Q: What does r2SCAN give for an In atom (bonded to 4 O and 1 H; to 5 O without the defect; 2.18 Å from the defect) at an O vacancy holding one H (charge +1; as H on metal; the missing O was bonded to 1 In and 2 Ga; nearest metals Ga at 1.8 Å, Ga at 1.8 Å, In at 2.2 Å, Zn at 3.4 Å and In at 3.4 Å) in amorphous InGaZnO4 of low density (5.53 g/cm³) (remark: such values missed their lab check, which had only other elements; a learned potential made the glass)?
A: The ¹¹⁵In NQCC (C_Q) is 383 MHz and the EFG asymmetry parameter η is 0.84.

Q: What does HSE06-D3(BJ)//r2SCAN+rVV10 give for the reaction [C2H3O2]* + Ru(dmpd)2 → dmpd* + [C2H3O2]Ru(dmpd) (Ru(dmpd)2 = bis(2,4-dimethylpentadienyl)ruthenium) at a full inhibitor layer of acetic acid (bound by AcOH + OH* → C2H3O2* + H2O; 3.4 per nm²) on amorphous SiO2 with 4.1 OH per nm² (1.45 nm² cell) (remark: not checked against measurements; one patch of a glass that a learned potential made; the slab has a lower form)?
A: The E(separated products) − E(separated reactants) is 1.64 eV.